Simulation summary

compound  system  theory  remark  initial-state O 1s core-level binding energy shift relative to the O average in the defect-free film [eV]  ΔEB(O 1s, initial state) with respect to the same site in the defect-free cell [eV]
amorphous InGaZnO4 (cooled at 270 K/ps)  O atom (bonded to 1 In, 1 Ga and 1 Zn; to 2 In, 1 Ga and 1 Zn without the defect; 3.58 Å from the defect) at an O vacancy holding two H (charge +2; as one H on metal and a hydroxyl; the missing O was bonded to 2 Ga and 1 Zn; nearest metals Ga at 1.8 Å, Zn at 1.9 Å, Ga at 2.4 Å, In at 2.8 Å and Zn at 3.6 Å)  r2SCAN  not checked against measurements; a learned potential made the glass; includes a lasting rearrangement of the glass; without the cell's charged background, about 0.2 eV higher per unit of positive charge; with the core hole its sign may differ  -0.40  -0.27